{"formula": "pure-silica chabazite (O2Si)", "sg": "No. 166", "xc": "DFT (r2SCAN)", "number of 3p electrons per silicon atom in filled states": 0.9, "occupied Si 3p band centre relative to the VBM [eV]": -4.51, "number of 2p electrons per oxygen atom in filled states": 5.2, "occupied O 2p band centre relative to the VBM [eV]": -2.68}
{"formula": "BaF4Pd", "sg": "No. 140", "xc": "DFT (r2SCAN)", "compression modulus [GPa]": 62}